First-principles data

Al4Fe5Cr [P4/mmm, tetragonal] by PBEsol+DMFT → largest long-lived d-shell local moment in the paramagnetic state 0.573 Bohr magnetons, maximum equal-time d-shell moment 2.006 Bohr magnetons, quasiparticle mass enhancement 1/Z 1.631
SnCoAu2 [F-43m, cubic] by PBEsol+DMFT → largest long-lived d-shell local moment in the paramagnetic state 0.979 Bohr magnetons, maximum equal-time d-shell moment 1.576 Bohr magnetons, quasiparticle mass enhancement 1/Z 2.623
Au5Cr3 [Cmmm, orthorhombic], 6 GPa by PBEsol+DMFT (remark: not the ground state) → largest long-lived d-shell local moment in the paramagnetic state 4.430 Bohr magnetons, maximum equal-time d-shell moment 4.500 Bohr magnetons
MnCr3Se8 [R-3m, rhombohedral], (0001)-plane biaxial strain: -4.5% by PBEsol+DMFT → largest long-lived d-shell local moment in the paramagnetic state 2.885 Bohr magnetons, maximum equal-time d-shell moment 3.178 Bohr magnetons
Al6Rh3Ni2Co [Pm, monoclinic] by PBEsol+DMFT → largest long-lived d-shell local moment in the paramagnetic state 0.299 Bohr magnetons, maximum equal-time d-shell moment 1.354 Bohr magnetons, quasiparticle mass enhancement 1/Z 1.272
Nb6Sc2AsP3 [Amm2, orthorhombic] by PBEsol+DMFT → largest long-lived d-shell local moment in the paramagnetic state 0.109 Bohr magnetons, maximum equal-time d-shell moment 1.733 Bohr magnetons, quasiparticle mass enhancement 1/Z 1.079
D03 AlFe3, ε_biax = +2% in the (111) plane, all other strains zero by PBEsol+DMFT → largest long-lived d-shell local moment in the paramagnetic state 2.262 Bohr magnetons, maximum equal-time d-shell moment 2.574 Bohr magnetons
TiLiK2Cl6 [P-3m1, trigonal] by PBEsol+DMFT → largest long-lived d-shell local moment in the paramagnetic state 0.990 Bohr magnetons, maximum equal-time d-shell moment 1.390 Bohr magnetons
TaFeRh6 [P4/mmm] by PBEsol+DMFT → largest long-lived d-shell local moment in the paramagnetic state 2.664 Bohr magnetons, maximum equal-time d-shell moment 2.886 Bohr magnetons
Nb2CoLaO7Cl [P4/mmm, tetragonal] by PBEsol+DMFT → largest long-lived d-shell local moment in the paramagnetic state 2.871 Bohr magnetons, maximum equal-time d-shell moment 2.902 Bohr magnetons
wolframite-type MoNiO4, ε_biax = -3% in the (001) plane, all other strains zero by PBEsol+DMFT → largest long-lived d-shell local moment in the paramagnetic state 1.796 Bohr magnetons, maximum equal-time d-shell moment 1.860 Bohr magnetons
B2 NiAl [Pm-3m] by PBEsol+DMFT → largest long-lived d-shell local moment in the paramagnetic state 0.031 Bohr magnetons, maximum equal-time d-shell moment 0.929 Bohr magnetons, quasiparticle mass enhancement 1/Z 1.155
AlNi4 [I4/m, tetragonal] by PBEsol+DMFT → largest long-lived d-shell local moment in the paramagnetic state 0.153 Bohr magnetons, maximum equal-time d-shell moment 1.002 Bohr magnetons, quasiparticle mass enhancement 1/Z 1.696
Co3AsO8 [R-3m], at 10 GPa by PBEsol+DMFT → largest long-lived d-shell local moment in the paramagnetic state 0.609 Bohr magnetons, maximum equal-time d-shell moment 1.407 Bohr magnetons, quasiparticle mass enhancement 1/Z 2.130
Al9Fe2 [P21/c, monoclinic] by PBEsol+DMFT → largest long-lived d-shell local moment in the paramagnetic state 0.197 Bohr magnetons, maximum equal-time d-shell moment 1.604 Bohr magnetons, quasiparticle mass enhancement 1/Z 1.166